Simulation summary

compound  symmetry  theory  Debye temperature (elastic) [K]
Sc2Se2Te  Immm  LDA  294.7